1. orthorhombic copper germanate, germanium-site palladium (Pd$_{Ge}$), 12.5% Pd: DFT (PBEsol) (remark: not the ground state) total spin magnetic moment of the cell 4 μ_B, largest local spin magnetic moment μ$_{spin}$ 0.683 μ_B
2. Ca5AuZn4 [P4/mmm]: hybrid DFT (HSE06) average DOS within approximately ±0.4 eV of the Fermi level 0.554 states/eV per atom
3. ScGeSe$_{3}$ [Cmc2$_{1}$, No. 36], isolated sheet, 1 layer: rVV10 average DOS within approximately ±0.2 eV of the Fermi level 0.329 states/eV per atom
4. MgRh$_{2}$Ni(100) slab [I$\bar{4}$m2, No. 119], 5.6 Å film: r2SCAN+rVV10 workfunction 4.5 eV
5. Mn$_{6}$Co$_{5}$Ge [Cmmm, No. 65]: DFT (PBEsol) formation enthalpy 0.0 eV per atom
6. ordered Cd$_{0.5}$Zn$_{0.5}$Te(110) slab [Pmc2$_{1}$, No. 26], 7.7 Å film: DFT (r2SCAN) CBM depth below vacuum 3.5 eV
7. La$_{2}$Ag$_{3}$GaAl$_{4}$ [P$\bar{4}$m2, No. 115], neutral aluminum antisite on the lanthanum site (Al$_{La}$), 30-atom cell, from the pure elements: DFT (r2SCAN) formation energy 3.7 eV
8. Ti$_{3}$Nb$_{2}$Al$_{2}$C$_{3}$ [R3m, No. 160], niobium-site zirconium (Zr$_{Nb}$) (site 2 of 2), 16.7% Zr: SCAN+rVV10 average DOS within approximately ±0.4 eV of the Fermi level 0.337 states/eV per atom